Simulation summary

Formula	Case	Method	Remark	Result
non-crystalline In0.4O0.6	S-for-O substitution, arithmetic mean over sites	DFT-r2SCAN	the same calculation in HSE06 failed its lab check; a learned potential made the glass	transition level above valence band (+2/+1) 1.50 eV; transition level above valence band (+1/0) 0.41 eV; transition level above valence band (+2/0) 0.96 eV
amorphous Si3N4	interstitial Co, mean over sites	DFT-HSE06	this method failed its lab check in oxides; a learned potential made the glass; often metastable; the carrier often lies away from the defect	transition level above valence band (+3/+2) -0.25 eV; transition level below conduction band (+3/+2) 4.46 eV
non-crystalline Al0.5N0.5	As-for-Al substitution, arithmetic mean over sites	DFT-HSE06	this method failed its lab check in oxides; a learned potential made the glass	transition level above valence band (+2/+1) 1.68 eV; transition level below conduction band (+2/+1) 1.84 eV; transition level above valence band (+1/0) 1.28 eV; transition level below conduction band (+1/0) 2.24 eV; transition level above valence band (0/-1) 3.37 eV; transition level below conduction band (0/-1) 0.14 eV
non-crystalline Zr0.3333O0.6667	S-for-O substitution, arithmetic mean over sites	DFT-HSE06	this method failed its lab check; a learned potential made the glass	transition level above valence band (+2/0) 2.62 eV; transition level below conduction band (+2/0) 2.59 eV
non-crystalline La0.4O0.6	Tl-for-La substitution, arithmetic mean over sites	DFT-HSE06	this method failed its lab check; a learned potential made the glass	transition level above valence band (+1/0) 0.55 eV; transition level below conduction band (+1/0) 4.20 eV; transition level above valence band (0/-1) 2.59 eV; transition level below conduction band (0/-1) 2.16 eV; transition level above valence band (-1/-2) 1.63 eV; transition level below conduction band (-1/-2) 3.13 eV
non-crystalline In0.1429Ga0.1429Zn0.1429O0.5714	Re-for-Ga substitution, arithmetic mean over sites	DFT-HSE06	this method failed its lab check; a learned potential made the glass; only 2 of 6 sites gave a value	transition level above valence band (0/-1) 3.12 eV; transition level below conduction band (0/-1) -0.43 eV; transition level above valence band (+1/-1) 3.09 eV; transition level below conduction band (+1/-1) -0.40 eV
amorphous SiO2	Os on Si's site, mean over sites	DFT-HSE06	this method failed its lab check; a learned potential made the glass; HSE06 spreads holes too much in silica	transition level above valence band (-1/-2) 7.07 eV; transition level below conduction band (-1/-2) 0.42 eV
non-crystalline Al0.4O0.6	interstitial Fe atom, arithmetic mean over sites	DFT-HSE06	this method failed its lab check; a learned potential made the glass	transition level above valence band (+3/+2) 1.06 eV; transition level below conduction band (+3/+2) 4.41 eV; transition level above valence band (+2/+1) 3.71 eV; transition level below conduction band (+2/+1) 1.75 eV; transition level above valence band (+1/0) 4.83 eV; transition level below conduction band (+1/0) 0.63 eV
non-crystalline Al0.25Hf0.125O0.625	Al self-interstitial, arithmetic mean over sites	DFT-HSE06	this method failed its lab check; a learned potential made the glass	transition level above valence band (+3/+2) 4.42 eV; transition level below conduction band (+3/+2) 1.31 eV; transition level above valence band (+2/+1) 4.06 eV; transition level below conduction band (+2/+1) 1.67 eV; transition level above valence band (+3/+1) 4.24 eV; transition level below conduction band (+3/+1) 1.49 eV
non-crystalline Hf0.3333O0.6667	Si-for-O substitution, arithmetic mean over sites	DFT-r2SCAN	the same calculation in HSE06 failed its lab check; a learned potential made the glass	transition level above valence band (+2/+1) 3.11 eV; transition level above valence band (+1/0) 2.89 eV; transition level above valence band (0/-1) 3.68 eV; transition level above valence band (-1/-2) 3.59 eV; transition level above valence band (+2/0) 3.00 eV; transition level above valence band (0/-2) 3.64 eV
non-crystalline Zr0.1667Si0.1667O0.6667	La-for-Zr substitution, arithmetic mean over sites	DFT-HSE06	this method failed its lab check; a learned potential made the glass	transition level above valence band (0/-1) 1.48 eV; transition level below conduction band (0/-1) 4.09 eV
non-crystalline Hf0.1818Si0.1818N0.1818O0.4545	Si-on-O antisite defect, arithmetic mean over sites	DFT-HSE06	this method failed its lab check in oxides; a learned potential made the glass	transition level above valence band (+2/+1) 2.96 eV; transition level below conduction band (+2/+1) 1.42 eV; transition level above valence band (+1/0) 2.22 eV; transition level below conduction band (+1/0) 2.16 eV; transition level above valence band (0/-1) 3.62 eV; transition level below conduction band (0/-1) 0.77 eV
non-crystalline Si0.4N0.4O0.2	N monovacancy, arithmetic mean over sites	DFT-HSE06	this method failed its lab check in oxides; a learned potential made the glass	transition level above valence band (+1/0) 2.69 eV; transition level below conduction band (+1/0) 2.00 eV; transition level above valence band (0/-1) 3.04 eV; transition level below conduction band (0/-1) 1.65 eV; transition level above valence band (+1/-1) 2.86 eV; transition level below conduction band (+1/-1) 1.82 eV
amorphous Al3O3N	F on N's site, mean over sites	DFT-HSE06	this method failed its lab check in oxides; a learned potential made the glass	transition level above valence band (+2/+1) 3.83 eV; transition level below conduction band (+2/+1) 0.74 eV; transition level above valence band (+1/0) 2.86 eV; transition level below conduction band (+1/0) 1.71 eV; transition level above valence band (+2/0) 3.35 eV; transition level below conduction band (+2/0) 1.22 eV
non-crystalline Ta0.2857O0.7143	interstitial N atom, arithmetic mean over sites	DFT-HSE06	this method failed its lab check; a learned potential made the glass	transition level above valence band (0/-2) 3.22 eV; transition level below conduction band (0/-2) 1.66 eV; transition level above valence band (-1/-3) 2.89 eV; transition level below conduction band (-1/-3) 1.99 eV; transition level above valence band (0/-3) 2.96 eV; transition level below conduction band (0/-3) 1.93 eV
non-crystalline Zr0.1818Al0.1818O0.6364	interstitial Cu atom, arithmetic mean over sites	DFT-r2SCAN	the same calculation in HSE06 failed its lab check; a learned potential made the glass	transition level above valence band (+3/+2) 0.15 eV; transition level above valence band (+2/+1) 1.37 eV; transition level above valence band (+1/0) 3.69 eV; transition level above valence band (0/-1) 3.24 eV; transition level above valence band (+1/-1) 3.46 eV
amorphous Ga2O3	Hf on Ga's site, mean over sites	DFT-HSE06	this method failed its lab check; a learned potential made the glass; only 1 of 6 sites gave a value	transition level above valence band (+1/0) 4.87 eV; transition level below conduction band (+1/0) -1.00 eV; transition level above valence band (0/-1) 3.08 eV; transition level below conduction band (0/-1) 0.79 eV
non-crystalline Hf0.1667Si0.1667O0.6667	Nb-for-Si substitution, arithmetic mean over sites	DFT-HSE06	this method failed its lab check; a learned potential made the glass	transition level above valence band (+1/0) 3.88 eV; transition level below conduction band (+1/0) 2.06 eV; transition level above valence band (0/-1) 4.75 eV; transition level below conduction band (0/-1) 1.19 eV
non-crystalline Zn0.2Sn0.2O0.6	O self-interstitial, arithmetic mean over sites	DFT-HSE06	this method failed its lab check; a learned potential made the glass	transition level above valence band (+1/0) 1.08 eV; transition level below conduction band (+1/0) 1.43 eV; transition level above valence band (0/-1) 2.39 eV; transition level below conduction band (0/-1) 0.12 eV; transition level above valence band (-1/-2) 1.46 eV; transition level below conduction band (-1/-2) 1.05 eV
non-crystalline Ti0.3333O0.6667	interstitial Br atom, arithmetic mean over sites	DFT-r2SCAN	the same calculation in HSE06 failed its lab check; a learned potential made the glass	transition level above valence band (+1/0) 2.28 eV; transition level above valence band (0/-1) 1.14 eV; transition level above valence band (+1/-1) 1.71 eV
amorphous La2Si2O7	O vacancy, mean over sites	DFT-r2SCAN	the same calculation in HSE06 failed its lab check; a learned potential made the glass	transition level above valence band (+2/+1) 3.77 eV; transition level above valence band (+1/0) 2.13 eV; transition level above valence band (0/-1) 4.41 eV; transition level above valence band (-1/-2) 4.77 eV; transition level above valence band (+2/0) 2.95 eV; transition level above valence band (0/-2) 4.59 eV
non-crystalline Si0.3636N0.1818O0.4545	holes trapped by the film itself, arithmetic mean over sites	DFT-r2SCAN	the same calculation in HSE06 failed its lab check in oxides; a learned potential made the glass	transition level above valence band (+1/0) -0.27 eV